First-principles data

When Ca4Ni3O8(O2)2 (P-1) is calculated with r²SCAN+U+rVV10, the density is 3.90 g/cm³ and the energy above competing phases is 77 meV/atom. We ran r²SCAN on NiCu8P3 (P63, no. 173) and found that its density is 7.58 g/cm³, its energy above competing phases is 59 meV/atom, its cohesive energy is 3.91 eV/atom and its states at Fermi level is 0.21 per eV per atom. We ran r²SCAN+rVV10 on Sr3IrO6 (R-3) and found that its density is 5.81 g/cm³, its energy above competing phases is 55 meV/atom and its cohesive energy is 5.36 eV/atom. We ran r²SCAN on Zr5Ge2Si (I4/mcm, no. 140) and found that its density is 6.75 g/cm³, its energy above competing phases is 36 meV/atom, its cohesive energy is 5.95 eV/atom and its states at Fermi level is 0.52 per eV per atom. We ran r²SCAN on Rh2GeAs (Pmn21, no. 31) and found that its density is 9.57 g/cm³, its energy above competing phases is -20 meV/atom, its cohesive energy is 4.99 eV/atom and its states at Fermi level is 0.16 per eV per atom. We ran r²SCAN on BaTa4O6 (P4/mmm, no. 123) and found that its density is 11.10 g/cm³, its cohesive energy is 7.30 eV/atom and its states at Fermi level is 0.173 per eV per atom. We ran r²SCAN on LaFeGe2 (P-1, no. 2) and found that its density is 6.97 g/cm³, its energy above competing phases is 45 meV/atom, its cohesive energy is 4.64 eV/atom and its states at Fermi level is 0.41 per eV per atom. We ran r²SCAN+rVV10 on Ga2AlN3 (I-4m2, no. 119) and found that its density is 5.25 g/cm³, its energy above competing phases is 14 meV/atom and its cohesive energy is 5.05 eV/atom. We ran r²SCAN on K4CaF6 (R-3c, no. 167) and found that its density is 2.63 g/cm³, its energy above competing phases is 29 meV/atom and its cohesive energy is 4.24 eV/atom. When Ta4Pd (Fmmm, no. 69) is calculated with r²SCAN, the density is 15.91 g/cm³, the energy above competing phases is 44 meV/atom, the cohesive energy is 7.31 eV/atom and the states at Fermi level is 0.95 per eV per atom. When CoGaGe (Pnma, no. 62) is calculated with r²SCAN, the density is 8.20 g/cm³, the energy above competing phases is 135 meV/atom, the cohesive energy is 3.82 eV/atom and the states at Fermi level is 0.39 per eV per atom. When La3SbHO2Cl (P4/nmm, no. 129) is calculated with r²SCAN+rVV10, the density is 6.11 g/cm³, the energy above competing phases is 0 meV/atom and the cohesive energy is 5.75 eV/atom. When HfTi2VO6 (R3) is calculated with r²SCAN, the density is 6.36 g/cm³, the energy above competing phases is 76 meV/atom, the cohesive energy is 6.86 eV/atom and the states at Fermi level is 0.08 per eV per atom. When TlMg5Cd2InSe8 (P2/m) is calculated with r²SCAN, the density is 4.56 g/cm³, the energy above competing phases is 26 meV/atom and the cohesive energy is 3.19 eV/atom. We ran r²SCAN+rVV10 on Li2C6(CO3) (P-3c1, no. 165) and found that its density is 2.21 g/cm³, its energy above competing phases is 174 meV/atom and its cohesive energy is 6.33 eV/atom. We ran r²SCAN on TlIn2Ga2O6(AsO4) (R-3, no. 148) and found that its density is 7.06 g/cm³, its energy above competing phases is 91 meV/atom and its cohesive energy is 4.31 eV/atom. When Mg2GeSeBrCl3 (P3m1, no. 156) is calculated with r²SCAN, the density is 3.11 g/cm³, the energy above competing phases is 27 meV/atom and the cohesive energy is 3.45 eV/atom. We ran r²SCAN on PaSbO4 (Pna21, no. 33) and found that its density is 6.94 g/cm³, its energy above competing phases is 33 meV/atom and its cohesive energy is 6.18 eV/atom. When SnGeClF3 (P213, no. 198) is calculated with r²SCAN+rVV10, the density is 4.22 g/cm³, the energy above competing phases is 15 meV/atom and the cohesive energy is 3.96 eV/atom. We ran r²SCAN+rVV10 on Ba4Sc7HfZr4SbS23 (P1, no. 1) and found that its density is 3.52 g/cm³ and its cohesive energy is 5.66 eV/atom. We ran r²SCAN on Pb5Zr12N8 (P-6m2, no. 187) and found that its density is 8.98 g/cm³, its cohesive energy is 6.13 eV/atom and its states at Fermi level is 0.43 per eV per atom. Experimentally, Na2SnS3 (α (low-temperature), monoclinic, C2/c) has a density of 3.43 g/cm³ (calculated from X-ray cell). We ran r²SCAN+rVV10 on Na2SnS3 (C2/m, no. 12) and found that its density is 3.48 g/cm³, its energy above competing phases is -58 meV/atom and its cohesive energy is 3.54 eV/atom. When BaPtAuSb2 (P21/m, no. 11) is calculated with r²SCAN+rVV10, the density is 10.29 g/cm³, the energy above competing phases is 4 meV/atom, the cohesive energy is 4.38 eV/atom and the states at Fermi level is 0.31 per eV per atom. We ran r²SCAN+rVV10 on Mg2Ge3As2Te (P-4m2, no. 115) and found that its density is 4.35 g/cm³, its energy above competing phases is 77 meV/atom and its cohesive energy is 3.42 eV/atom.